DFT results

With DD-r2SCAN, we obtain for a boron–vacancy defect pair (B$_\text{C}$–V$_\text{Si}$) in 4H-SiC in P6$_{3}$mc, no. 186 (on a hexagonal C lattice site and a quasi-cubic Si lattice site, total spin moment 1 μB in the -2 charge state and 0 μB in the -3 charge state) (remark: the same atoms are lower as another defect; such values missed their lab check) an E$_{em}$ for electron capture at q = -2 (vertical, if radiative) of 0.32 eV, a vertical optical ionization energy, electron to the conduction band, initial charge state -3 of 1.02 eV, a vertical emission energy for recombination of a valence band hole with the defect in charge state -3 of 2.48 eV and a vertical photoionization energy for hole emission from charge state -2 of 3.18 eV.
With r2SCAN, we obtain for tantalum at the aluminum position in AlN (spin-polarized, total moment 1 μB at charge state +1 and 2 μB at charge state 0) (remark: such energies were too low in their lab check) an E$_{em}$ for electron capture at q = +1 (vertical, if radiative) of 0.68 eV, a vertical optical ionization energy, electron to the conduction band, initial charge state 0 of 2.17 eV, a vertical emission energy for recombination of a valence band hole with the defect in charge state 0 of 2.73 eV and a vertical photoionization energy for hole emission from charge state +1 of 4.23 eV.
Calculations on a phosphorus–gallium defect pair (P$_\text{N}$–Ga$_\text{i}$) in GaN (spin-polarized, total moment 0 μB at charge state +3 and 1 μB at charge state +2, not the lowest-energy structure but a metastable one at charge state +3) with r2SCAN (remark: one charge is never the lowest (negative U); such energies were too low in their lab check) yield an E$_{em}$ for electron capture at q = +3 (vertical, if radiative) of 0.48 eV, a vertical optical ionization energy, electron to the conduction band, initial charge state +2 of 1.88 eV, a vertical emission energy for recombination of a valence band hole with the defect in charge state +2 of 0.48 eV and a vertical photoionization energy for hole emission from charge state +3 of 1.89 eV.
Calculations on gold at the gallium position in monoclinic Ga$_{2}$O$_{3}$ (Ga site, CN = 6 (O), d$_{avg}$ = 2.00 Å, M = 0 μB (q = +2), 1 μB (q = +1)) with HISS (remark: such values missed their lab check) yield an E$_{em}$ for electron capture at q = +2 (vertical, if radiative) of 2.08 eV and a vertical optical ionization energy, electron to the conduction band, initial charge state +1 of 4.97 eV.
With HSE06, we obtain for an yttrium–hydrogen defect pair (Y$_\text{Hf}$–H$_\text{i}$) in monoclinic HfO$_{2}$ (spin-polarized, total moment 1 μB at charge state -1 and 0 μB at charge state -2, not the lowest-energy structure but a metastable one at charge state -1) (remark: one charge is never the lowest (negative U); the pair isn't bound at some charges; such energies were too low in their lab check) an E$_{em}$ for electron capture at q = -1 (vertical, if radiative) of 0.84 eV and a vertical optical ionization energy, electron to the conduction band, initial charge state -2 of 4.57 eV.
Calculations on Rh on Hf's site in HfZrO4 in Pc (net spin 1 μB at charge -4 and 0 μB at charge -5, in a metastable form at charge -4) with r2SCAN (remark: it has rearranged away from the named sites; one charge is never the lowest (negative U); the host also self-traps holes; such energies were too low in their lab check) yield a vertical emission energy for recombination of a valence band hole with the defect in charge state -5 of 2.64 eV.
Calculations on vanadium at the lanthanum position in hexagonal La$_{2}$O$_{3}$ (spin-polarized, total moment 1 μB at charge state +3 and 0 μB at charge state +2) with HISS (remark: such values missed their lab check) yield an E$_{em}$ for electron capture at q = +3 (vertical, if radiative) of 3.59 eV.
With DD-r2SCAN, we obtain for germanium at the yttrium position in C-type Y$_{2}$O$_{3}$ (Y site, CN = 6 (O), d$_{avg}$ = 2.28 Å, M = 0 μB (q = +1), 1 μB (q = 0)) (remark: one charge is never the lowest (negative U); the host also self-traps holes; such values missed their lab check) a vertical emission energy for recombination of a valence band hole with the defect in charge state 0 of 2.31 eV.